wurtzite CoO(0001) with 5.7 bridging OH per nm² (a model of cobalt's native oxide), reaction C2H5O* + H2 → EtOH + H* at a full inhibitor layer of ethanol (bound by EtOH + OH* → C2H5O* + H2O; 5.7 per nm²), 1.40 nm² cell, gas at 10 Pa
functional: transition-state theory on optB88-vdW//r²SCAN+rVV10
remark: r2SCAN+rVV10 missed its lab check on layers' densities and losses; includes a rearrangement of the surface; the reference surface relaxed to a lower form; this method nearly closes the oxide's gap
Arrhenius activation energy Ea with the adsorbed state as initial state, T = 250 °C: 0.54 eV
log k (base 10, k in s⁻¹) for the surface reaction from the adsorbed state at 250 °C: 6.1

hydroxylated m-ZrO2(-111) with 4.5 bridging OH/nm², reaction Zr(NMe2)4 → Zr(NMe2)3* + NMe2* (Zr(NMe2)4 = tetrakis(dimethylamido)zirconium) at a full inhibitor layer of butanethiol (bound by BuSH + OH* → C4H9S* + H2O; 3.0 per nm²), less one molecule per cell,, 1.33 nm² periodic slab, gas held at 10 Pa
functional: transition-state theory on optB88-vdW//r²SCAN+rVV10
remark: not checked against measurements; a lower path may exist; from a constrained structure, not a true saddle; in the adsorbed product the ligand only bridges to the surface; the product can fall back, so it assumes a further step that takes 1 s; the rate leaves out the wait in a deeper state, so may be far too fast; the top may be a constrained point on the way into the layer; the top of the way in, as none of the reaction's own was located; with estimated vibrations
log10 of the site-normalised net rate (s⁻¹) at 150 °C, parallel reactions not considered: 1.3
log10 of the site-normalised net rate (s⁻¹) at 250 °C, parallel reactions not considered: -2.9
log10 of the site-normalised net rate (s⁻¹) at 350 °C, parallel reactions not considered: -5.9